DFT results

Calculations on a Zn atom (bonded to 5 O; to 4 O without the defect; 2.61 Å from the defect) at interstitial H (charge +1; as a hydroxyl; nearest metals Zn at 2.6 Å, In at 2.7 Å, In at 2.8 Å, Ga at 3.2 Å and Ga at 3.2 Å) in InGaZnO4 (amorphous, low density, 5.53 g/cm³) with HSE06 on r²SCAN geometries (remark: such values missed their lab check; a learned potential made the glass; includes a lasting rearrangement of the glass) yield a ⁶⁷Zn quadrupolar coupling constant C_Q of -22.4 MHz.
With r²SCAN with semicore states, we obtain for a Zn atom (bonded to 4 O at 1.89 to 2.05 Å) in amorphous multicomponent oxide with In, Ga and Zn cations in a mole ratio of 1:1:2 (defect-free quenched configuration #6) (remark: such values missed their lab check; a learned potential made the glass) a ⁶⁷Zn quadrupolar coupling constant C_Q of -17.5 MHz.